{"compound": "interstitial H near the interface of HfO2 on In-terminated InP(001)", "system": "1.3 Å into the InP from interface 2, the lower cation-terminated (001) face of InP against HfO2, bonded to 1 O at charge +1, bonded to 1 Hf + 1 In at charge -1", "method": "DFT-HSE06", "remark": "one site in one model; its depth differs with its charge", "net magnetic moment (spin only) in charge state +1 [μB]": 0.00, "shortest bond length of the H atom, to O, charge state +1 [Å]": 0.970, "partial charge of the hydrogen atom from intrinsic atomic orbitals, charge state +1 [e]": 0.38}